Simulation summary

| compound | system | functional | remark | shortest bond length Mo-Mo [Å] | longest bond length Mo-Mo [Å] | bond length Mo-Cl (to the adsorbate) [Å] | bond length Mo-Al (to the adsorbate) [Å] |
|---|---|---|---|---|---|---|---|
| bare Mo(110) | surface Mo atom (bonded to 10 Mo, and to Cl and Al of the adsorbate; level with the adsorbate-free surface's top heavy atom) beside intact adsorbed AlMe2Cl, coverage 0.89 per nm² | r2SCAN+rVV10 | at best metastable, as a reacted form is lower | 2.67 | 3.18 | 2.60 | 2.74 |